Computed values

crystal & symmetry & system & theory & remark & orbital magnetoresistance with the field perpendicular to the current (three-axis average, field × mean free path = 100 T nm) [%] & orbital magnetoresistance with the field perpendicular to the current (three-axis average, field × mean free path = 1000 T nm) [%] & orbital Δρ_∥/ρ_0 averaged over three axes at Bℓ = 100 T·nm [%] & orbital Δρ_∥/ρ_0 averaged over three axes at Bℓ = 1000 T·nm [%] \\
\hline
CaAu2Ge2 & I4/mmm & r2SCAN structure & PBEsol + Boltzmann transport with a constant mean free path & not checked against measurements & 1.0 & 26 & 0.25 & 7.8 \\